{"formula": "transition state of the gas-phase protolysis Ni(CH2CHCH2)Cp + CH3C(O)OH → Ni(CH3C(O)O)Cp + CH3CHCH2", "case": "triplet pathway", "xc": "ωB97X-D3(BJ)", "breaking Ni–C bond length [Å]": 2.12, "Ni-C Mayer bond order (breaking bond)": 1.19, "breaking H–O bond length [Å]": 1.21, "H-O Mayer bond order (breaking bond)": 0.49, "incipient Ni–O bond distance [Å]": 2.06, "Mayer bond order of the forming Ni-O bond": 0.42}